DFT results

Ru2RhCo4Ni (space group P4/mmm, no. 123) was studied in vdW-DF-C09, where its theoretical band gap equals 0.00 eV.
Within HSE, Sc2C2N4O (space group C2/c, no. 15) is found to have a theoretical band gap of 4.04 eV.
Within GGA-PBEsol, HfZrTi2O8 (space group Cm, no. 8) (-2.4% biaxial strain in the (001) plane, other dimensions held) is found to have a theoretical band gap of 2.83 eV.
Within HSE, orthorhombic BiFeO3 (at 4 GPa) (remark: not the ground state) is found to have a theoretical band gap of 1.96 eV.